GGA-PBEsol predicts that cubic SnSTe [F-43m, no. 216] has a bulk modulus B0 of 35 GPa.

GGA-PBEsol predicts that ZrCu4Al8 [I4/mmm] has a bulk modulus B0 of 121 GPa.